First-principles data

* Ga4SeS3 (C2/m, No. 12), indium substitutional on gallium (In_Ga) (site 4 of 4), 1/24 substitution: HSE06+D3(BJ) (remark: doubtful: it includes the strain energy of another functional's geometry) substitution energy 0.4 eV
* BaSc4Al5 (P4/mmm), (101) surface, 13.6 Å film: DFT (r2SCAN) mean distance to the nearest neighbour 2.931 Å, distance between the film's outermost nuclei 12.85 Å, shortest distance between two atoms 2.798 Å
* titanium tantalum copper germanide (TiTaCu2Ge4) (P4mm, No. 99), neutral antisite tantalum on the copper sublattice (Ta_Cu), pure-element reservoirs, 32-atom supercell: r2SCAN+D3(BJ)-ATM+SOC formation energy 1.5 eV
* Ca3ZrPd4 (P4/mmm), (110) surface, 7.2 Å film: MACE-MPA-0 (machine-learned potential) surface energy 0.8 J/m²